Simulation summary

AgCuC4N6 in Amm2, orthorhombic, under biaxial strain of +2% in the (001) plane, other dimensions fixed
functional: hybrid DFT (HSE06)
calculated E_gap: 3.71 eV

SnHg2SiAs4 in I-42m, tetragonal
functional: DFT (PBEsol)
calculated E_gap: 0.00 eV

Sr3MoO6 in C2/m, -2.25% uniaxial strain along [010]
functional: GW (G0W0 from r2SCAN)
calculated E_gap: 3.92 eV

titanium iron palladium antimonide Ti2FePdSb2 in I-42d, tetragonal, at 5 GPa
functional: hybrid DFT (HSE06)
calculated E_gap: 1.19 eV